low-cristobalite SiO2 (101) facet terminated by single silanols at 4.9/nm², surface Si atom (bonded to 3 O, and to O of the adsorbate; 1.4 Å below the adsorbate-free surface's top heavy atom) beside the adsorbed product of the step OH* + MeSO3H → O3SMe* + H2O, coverage 0.61 per nm²
functional: r²SCAN on r²SCAN+rVV10 geometries
remark: the product may have lower forms
Bader charge of Si (ground state): 3.23 e
Bader charge of Si (with the core hole, counting its charge): 3.50 e